First-principles data

formula, symmetry, case, method, result
orthorhombic BaVSi2O7, "Cmcm, No. 63", -, r2SCAN+U, largest site-resolved magnetic moment 0.71 μ_B; μ_0M 0.00 T; energy by which FM order is favored over the best competing order -2 meV per magnetic atom
monoclinic Pd8Bi2Sb, "C2/m, No. 12", -, r²SCAN, ΔE_f -0.3 eV per atom
Tb2Co2Al, Immm, -, r²SCAN, volume 19 Å^3/atom
triclinic SbI3Cl8, "P-1, No. 2", -, r2SCAN+rVV10, ΔE_f -0.6 eV per atom
alpha-BiNbO4, -, (001) surface plane, r²SCAN, γ_surf 0.8 J m-2
orthorhombic Sr2PdGe, "Amm2, No. 38", -, r2SCAN+rVV10, bulk elastic modulus 42 GPa
monoclinic Ag16Al16Te7Se24S, "C2, No. 5", -, HSEsol, theoretical band gap 2.1 eV
hexagonal ScZnIn, "P6_3mc, No. 186", -, r²SCAN, G 56 GPa; E-modulus 135 GPa